First-principles data

According to DFT (r2SCAN), the (201) facet of MnW2B2 (P4/mbm) (terminated by B over W) has an on-site magnetic moment μ of the outermost Mn atoms of 2.97 μB.
At the DFT (r2SCAN) level, the (112) facet of kesterite ZnAg2GeS4 (terminated by S over 2 S, from the bulk band edges) shows an E_vac − E_VBM of 6.41 eV.
According to r2SCAN+rVV10 with HSE06 band edges, a Mg-for-Al substitution (Mg_Al) in AlCdAgTe3 (Cm) (at the chemical potential limit most favorable to the defect) (remark: further charges may be stable) has a defect formation energy of the +1 charge state for E_F at the valence band edge of 1.31 eV, a defect formation energy of the 0 charge state for E_F at the valence band edge of 0.49 eV and a defect formation energy of the -1 charge state for E_F at the valence band edge of 0.58 eV.
According to DFT (r2SCAN), the (001) facet of CuPtCaSi2 (I-4m2) (terminated by a half layer of Ca over Si) has a specific surface energy of 1.47 J m⁻².